First-principles data

Task: estimate the PBEsol ΔSCF on r²SCAN+rVV10 geometries result for a surface Hf atom (bonded to 4 F and 4 O; 2.2 Å below the adsorbate-free surface's top heavy atom) beside intact adsorbed EtSH on fluorinated monoclinic HfO2(-111), with 18.3 F per nm² (coverage 0.76 per nm²) (remark: its lab check passed, but had no case like this; the surface is metastable, as it has a lower form; its calibration, in a metal, may not carry over; a bond of the surface opens; less sure for a transition metal in a compound).
Answer: Hf 4f7/2 binding energy (referenced to the vacuum level of the adsorbate-free surface, calibrated to one measured line) 24.21 eV

Task: estimate the HSE06 ΔSCF on r²SCAN+rVV10 geometries result for a Hf atom (in C16H41HfN4; bonded to 4 N, and to O of the surface) of reacted Hf(NEt2)4 (turned into C16H41HfN4 (with H from the slab, on O)) on α-cristobalite SiO2(101) surface with 4.9 single silanol groups per nm² (adsorbed at a surface density of 0.61 × 10¹⁴ per cm²) (remark: its lab check passed, but had no case like this; its calibration, in a metal, may not carry over; other products may be lower; less sure for a transition metal in a compound).
Answer: Hf 4f7/2 binding energy (referenced to the vacuum level of the adsorbate-free surface, calibrated to one measured line) 20.50 eV

Task: estimate the PBEsol ΔSCF on r²SCAN+rVV10 geometries result for a Hf atom (bonded to 4 N, and to N of the surface) of intact adsorbed Hf(NMe2)4 on bare TiN(100) (coverage 0.86 per nm²) (remark: its lab check passed, but had no case like this; its calibration, in a metal, may not carry over; less sure for a transition metal in a compound).
Answer: binding energy Eb of the hafnium 4f7/2 level with respect to the Fermi energy after calibration to one experimental line 15.66 eV

Task: estimate the PBEsol ΔSCF on r²SCAN+rVV10 geometries result for a Hf atom (bonded to 4 N, and to O of the surface) of intact adsorbed Hf(NMe2)4 on pristine MgO (100) facet (adsorbed at a surface density of 0.71 × 10¹⁴ per cm²) (remark: its lab check passed, but had no case like this; its calibration, in a metal, may not carry over; less sure for a transition metal in a compound).
Answer: Hf 4f7/2 binding energy (referenced to the vacuum level of the adsorbate-free surface, calibrated to one measured line) 19.75 eV